First-principles data

DD-PBE0 gives the chlorine-on-oxygen substitutional defect in InGaZnO4 (amorphous, 3 K/ps cooling) (where the host O had one 1.84 Å bond to Ga and two bonds to In of 2.06 and 2.12 Å) (remark: a learned potential made the glass; not checked against measurements; one site in one model) a Fermi level, counted upwards from the conduction band minimum, at which the ion takes two electrons and parts into a neutral O vacancy and a distant ion (charge +1) of -0.11 eV.
DFT-r2SCAN predicts that the Cl dopant at the O site of amorphous In-Zn-O with cation ratio In:Zn = 1:1 (site-averaged value) (remark: a learned potential made the glass; not checked against measurements; the sites that gave a value needn't be typical; some of the neutral vacancies are shallow in r2SCAN, and may ionise in a larger cell) has a Fermi level, counted upwards from the conduction band minimum, at which the ion takes two electrons and parts into a neutral O vacancy and a distant ion (charge +1) of 0.87 eV.
DFT-r2SCAN predicts that the Cl_O defect in a-In-Ga-Zn-O with a cation ratio of In:Ga:Zn = 1:1:4 (O site with Ga–O = 1.84 Å, Zn–O = 1.99, 2.25 Å and In–O = 2.18 Å before defect formation) (remark: a learned potential made the glass; not checked against measurements; one site in one model) has a Fermi level, counted upwards from the conduction band minimum, at which the ion takes two electrons and parts into a neutral O vacancy and a distant ion (charge +1) of 0.33 eV.
DFT-r2SCAN gives the F_O defect in a-In-Ga-Zn-O with a cation ratio of In:Ga:Zn = 1:4:1 (O site originally coordinated by three Ga atoms at 1.83, 1.92 and 2.15 Å) (remark: a learned potential made the glass; not checked against measurements; one site in one model) a Fermi level, counted upwards from the conduction band minimum, at which the ion takes two electrons and parts into a neutral O vacancy and a distant ion (charge +1) of 0.52 eV.
DFT-r2SCAN gives the F_O defect in a-In-Ga-Zn-O with a cation ratio of In:Ga:Zn = 3:1:2 (O site originally coordinated by three In atoms at 2.03, 2.05 and 2.08 Å) (remark: a learned potential made the glass; not checked against measurements; one site in one model) a Fermi level, counted upwards from the conduction band minimum, at which the ion takes two electrons and parts into a neutral O vacancy and a distant ion (charge +1) of 0.54 eV.